Simulation summary

Ti3Li2NaH3F18 (P1), start: HSE06; GW (G0W0@HSE06); computed band gap 9.71 eV
sodium niobium oxide (Na7NbO6) (P2_13); HSE06 hybrid DFT; computed band gap 3.46 eV
manganese tungsten oxide (Mn3WO6) (R-3); LDA+U (remark: with a gain too small to trust); twist of the spin spiral, by the generalised Bloch theorem 171 ° per nm
MgCoTe3 (R-3); r²SCAN+rVV10; magnetic moment 0.00 μB per atom
copper cobalt fluoride (CuCoF8) (C2/c); r2SCAN meta-GGA; density 3.87 g/cm³; cohesive energy 3.06 eV/atom
Sr2CdO2I2 (P21/c); r²SCAN+rVV10; volume 25.0 Å³ per atom
barium indium ruthenium oxide (BaIn2RuO6) (R3); r2SCAN meta-GGA (remark: the magnetic order is undecided); magnetic moment 0.04 μB per atom
cobalt titanium tungsten sulfide (CoTiW2S6) (Pmmn); r²SCAN+rVV10; magnetic moment 0.00 μB per atom